[G0W0 from r2SCAN, with spin-orbit coupling where it matters, at 300 K] Ag2HgSnTe2S2 (C2): G0W0 electron density-of-states effective mass = 0.07 m0
[hybrid DFT (HSE06)] CaGa2O4 (P21): calculated energy gap = 4.80 eV